Calculated properties

RbSn2N3O12 [No. 148] was studied in MACE-MPA-0 (machine-learned potential), where its lowest optical phonon at the zone centre (negative if imaginary) equals 60.40 cm⁻¹.